Q: What does r2SCAN + Boltzmann transport with a constant mean free path give for ZrPt in Cmcm (r2SCAN structure, axes a < c < b) (remark: this method missed its lab check; the lattice has imaginary phonons at 295 K in one or more functionals)?
A: The ordinary weak-field Hall coefficient at 295 K (negative if electron-like) (field along a) is -2.46 ×10⁻¹⁰ m³/C, the ordinary weak-field Hall coefficient at 295 K (negative if electron-like) (field along b) is -4.10 ×10⁻¹⁰ m³/C, the ordinary weak-field Hall coefficient at 295 K (negative if electron-like) (field along c) is -1.20 ×10⁻¹⁰ m³/C and the ordinary weak-field Hall coefficient at 295 K (negative if electron-like) (averaged over directions) is -2.59 ×10⁻¹⁰ m³/C.

Task: estimate the hybrid DFT (HSE06) result for interstitial H next to interstitial H in monoclinic ZrO2 in P21/c (charge +1, spin 1/2, about C1 symmetry, nucleus: Zr with 7 O at 2.04 to 2.32 Å, 4.0 Å from the atom with the most spin) (remark: hardly checked against measurements for such a metal; this charge is never the stable one; much of the isotropic part may be the PAW potential's error; the isotropic part is numerically unsure by about 3 MHz; the orbital term is left out, and may be large; the isotropic part lacks core polarization).
Answer: principal ⁹¹Zr hyperfine value (smallest in size) 4.86 MHz, principal ⁹¹Zr hyperfine value (middle in size) 5.75 MHz and principal ⁹¹Zr hyperfine value (largest in size) 7.74 MHz